Calculated properties

[HSE06] WRuSiGe3 [Cm, monoclinic]: computed bandgap = 0.00 eV